DFT results

According to r2SCAN meta-GGA, monoclinic Sc₂PdSi₂ (space group C2/m) has a bulk modulus B0 of 123 GPa.